formula & case & theory & remark & result \\
\hline
surface reaction HCOOH_ads → COOH_ads + H_ads on Mo(110) with 10.7 × 10¹⁴ cm⁻² of preadsorbed CO & surface cell area 1.12 nm² & harmonic transition-state theory on r²SCAN+rVV10//rev-vdW-DF2 & the same calculation in rev-vdW-DF2 missed its lab check on clean surfaces' barriers; the barrier may be too high, as the path starts above the reactants' lowest state; any barrier to entering the layer is left out & log10 of the unblocked reaction probability per gas-surface encounter at 300 °C (no blocking by the layer) -2.9 \\
gaseous SnH3(tBu) & name: (tert-butyl)trihydridotin & binary-encounter-Bethe (BEB) theory on G0W0 levels//ωB97X-D3(BJ) & not checked against measurements & electron-impact ionization rate constant (Maxwellian EEDF, T$_e$ = 2 eV) 4.2e-16 m³/s; electron-impact ionization rate constant (Maxwellian EEDF, T$_e$ = 3 eV) 3.6e-15 m³/s; electron-impact ionization rate constant (Maxwellian EEDF, T$_e$ = 5 eV) 2.4e-14 m³/s; electron-impact ionization rate constant (Maxwellian EEDF, T$_e$ = 10 eV) 1.3e-13 m³/s \\